First-principles data

Crystal, Space group, Method, Remark, Energy relative to the composition-weighted average of KYIn2Cl6 and KYIn2I6 in their R3 forms [meV/atom]
Cl3I3In2KY, P1, GGA-PBEsol, doubtful: the cell and its end members may not have kept one structure, -1.576